MgZnO2 (Pmm2), P-4m2 order by DFT (r2SCAN) → ρ_calc 4.276 g/cm³, mean nearest-neighbour (NN) spacing 1.967 Å